AlN, S_N-Ti_Al pair, charge +1, spin 1/2, about Cs symmetry, nucleus: Al with 4 N at 1.86 to 1.91 Å, 3.26 Å from the atom with the most spin, mean of 2 alike; PBEsol on HSE06 geometries (remark: the isotropic part lacks core polarization); a_iso(²⁷Al): 5.97 MHz; ²⁷Al anisotropic hyperfine constant b (A∥ = a + 2b): 0.78 MHz
alpha-Al2O3 (R-3c), Ge on Al's site next to Zn on Al's site, charge -1, spin 1/2, about C3 symmetry, nucleus: Al with 6 O at 1.85 to 2.00 Å, 3.56 Å from the atom with the most spin, mean of 3 alike; DD-PBE0 on HSE06 geometries (remark: this charge is never the stable one; the isotropic part lacks core polarization); a_iso(²⁷Al): 3.05 MHz; ²⁷Al anisotropic hyperfine constant b (A∥ = a + 2b): 0.70 MHz